First-principles data

compound	system	functional	remark	reaction barrier from the adsorbed state [eV]	saddle-point energy relative to the isolated reactants [eV]
amorphous WO3 with 4.1 OH per nm² (a model of tungsten's native oxide)	reaction O-H* + MoO2Br2 → O-MoO2Br* + HBr, 1.46 nm² cell	rev-vdW-DF2//r2SCAN+rVV10	r2SCAN+rVV10 missed its lab check on barriers; one patch of a glass that a learned potential made	0.63	0.05